Compound; System; Theory; Calculated electronic gap between occupied and empty levels [eV]
stannite copper cobalt tin selenide; Hg_Cu center, 1 out of 8; r2SCAN+rVV10; 0.000